First-principles data

| Formula | Symmetry | Case | Functional | Remark | Result | experiment |
|---|---|---|---|---|---|---|
| LaBaNS | Pca2₁ | - | AM05 | - | electron effective mass 0.57 electron masses | - |
| ordered Mg₀.₂₅Cd₀.₂₅Zn₀.₅S | I4̄2m | - | PET-OMAD-S (machine-learned potential) | without LO-TO splitting | highest zone-center phonon 368 cm⁻¹ | - |
| IrGa | P21/c | - | HSE12s | - | theoretical band gap 0.00 eV | - |
| C₁₂H₁₄Cl₂P₂O₈ | P1̄ | - | mTASK | doubtful | hole mass (harmonic mean over directions) 3.728 m_e | - |
| barium strontium lutetium oxide (BaSr₂Lu₂O₆) | I4/mmm | cell parameters taken from BaSr₂Sc₂O₆ | HSE06 hybrid DFT | - | theoretical band gap 4.00 eV | - |
| La₂YO₄Cl | P4/mmm | - | HSE12s | - | theoretical smallest direct gap 4.673 eV | - |
| ordered SnTe₀.₂₅S₁.₇₅ | P3m1 | - | r²SCAN-L | doubtful: it includes the strain energy of another functional's geometry | formation energy -0.44 eV per atom | - |
| BSb | P42/mnm | - | r2SCAN meta-GGA | - | hole mass (harmonic mean over directions) 0.261 m_e | - |
| niobium molybdenum oxide (Nb₂MoO₈) | Cmm2 | P = 2.5 GPa | r2SCAN meta-GGA | - | hole mass (harmonic mean over directions) 2.242 m_e | - |
| Sr5Bi2OSe | P4/mmm | - | HSE06 hybrid DFT | - | theoretical smallest direct gap 1.444 eV; shear modulus (Hill average) 27.26 GPa; Young's modulus (Hill average) 66.82 GPa; elastic constant C11 82.09 GPa; elastic constant C12 19.10 GPa; elastic constant C13 20.98 GPa | - |
| In2Ga2Sb3As | Pm | - | GGA-PBEsol | - | volume 30.0 Å³ per atom | - |
| lithium bismuth antimonide (Li₉BiSb₂) | Immm | ε_biax = -1.5% in the (001) plane | DFT-LDA | - | theoretical smallest direct gap 0.711 eV | - |
| strontium ruthenium oxide (SrRuO₃) | Imma | ε_biax = +1% in the (010) plane | GGA-PBEsol | - | magnetic moment 0.36 μB per atom | unstrained SrRuO3 (perovskite): saturation moment per atom 0.32 μB (approximate, ground state) |
| intermetallic TaNbRuCo₃ | R3m | ε_biax = +2.4% in the (112̄0) plane | DFT-LDA | - | density of states within about 0.2 eV of the Fermi level 1.548 states/eV per atom; largest spin moment on one atom 0.033 μB | - |
| Mo₂ZrSe₂Te₄ | P3m1 | - | HSE06 hybrid DFT | doubtful: it includes the strain energy of another functional's geometry | formation energy -0.67 eV per atom | - |
| Al4N2AsSb | Pmm2 | - | HSE06 hybrid DFT | without LO-TO splitting | highest zone-center phonon 655 cm⁻¹ | - |
| Ca3Y3As2PS3 | Cm | - | HSE06 hybrid DFT | - | theoretical smallest direct gap 1.840 eV; hole mass (harmonic mean over directions) 0.406 m_e | - |
| barium aluminum titanium oxide (BaAl₂TiO₆) | R3̄ | R3̄-ordered, unlike-pair fraction 33% | HSE06 hybrid DFT | - | energy relative to the R-3 order with 67% unlike pairs 64.38 meV/atom | - |
| Cs4Au2PBi | Amm2 | - | TPSS | - | theoretical smallest direct gap 1.117 eV | - |
| W₃SnSe₅Te₃ | P3m1 | - | rVV10 | - | density of states within about 0.4 eV of the Fermi level 0.489 states/eV per atom | - |
| samarium cobalt silicide (SmCoSi) | P4/nmm | P = 3 GPa | GGA-PBEsol | - | volume 17.0 Å³ per atom | - |
| hexagonal NiSrO₃ | P6₃/mmc | P = 3 GPa | GW (G0W0 from HSE06) | doubtful: the differences between the cells may be largely numerical noise or rounding | theoretical band gap 3.77 eV | - |
| MoV₂Se₄Te₂ | P3m1 | cell parameters taken from Ta₂MoSe₄Te₂ | r²SCAN+rVV10 | - | density of states within about 0.2 eV of the Fermi level 0.265 states/eV per atom; spin polarisation near the Fermi level 43.36 %; largest spin moment on one atom 1.240 μB | - |
| intermetallic Ti₄Al₃ | P6/mmm | - | GGA-PBEsol | - | bulk modulus 122 GPa | - |
| C10H2CuF12O4 | P-1 | - | HSE06+D3(BJ) | - | largest spin moment on one atom 0.718 μB | - |
| Si₃O₄ | Pbam | - | GGA-PBEsol | - | bulk modulus 153 GPa | - |
| intermetallic Mn₅Pd | P6̄2m | - | r2SCAN meta-GGA | - | bulk modulus 288 GPa | - |
| titanium nickel silicide (TiNi₂Si₆) | Immm | ε_biax = +2% in the (010) plane | r2SCAN meta-GGA | - | density of states within about 0.2 eV of the Fermi level 0.447 states/eV per atom; energy relative to the unstrained cell 5.742 meV/atom; mean in-plane stress, positive in tension 2.975 GPa | - |
| Ba2CaB2O6 | R-3m | - | WC | without LO-TO splitting | highest zone-center phonon 1216 cm⁻¹ | - |
| Sr2Ta3O8 | C2/m | - | GGA-PBEsol | - | formation energy -2.81 eV per atom | - |
| BiLaSrBaO₆ | Cm | - | HSE06 hybrid DFT | - | theoretical smallest direct gap 3.821 eV; median energy of the optical transitions 9.477 eV | - |
| copper niobium sulfide (Cu₃Nb₂S₈) | P3̄m1 | cell parameters taken from Pd₃Nb₂S₈ | PBEsol+DMFT | - | largest lasting moment of a d shell in the paramagnet 0.072 μB; largest instantaneous moment of a d shell 0.473 μB; mass enhancement of the quasiparticles 1.034 | - |